Simulation summary

r²SCAN gives Pd3WS3Se2 (Cm) a mean distance from the W site to its 3 nearest neighbours of 2.383 Å.